First-principles data

compound & case & functional & remark & overall reaction energy, separated reactants to separated products [eV] & desorption energy of the volatile product [eV] \\
\hline
amorphous HfO2 with 6.7 F per nm² & ligand transfer F* + NbCl5 → Cl* + NbFCl4, which hands Cl to a top Hf atom (originally bonded to 5 F and 1 O), 1.19 nm² cell & HSE06-D3(BJ)//r2SCAN+rVV10 & not checked against measurements; one patch of a glass that a learned potential made; the ligand ends on another atom; the surface is metastable, as it has a lower form & -0.13 & 0.88 \\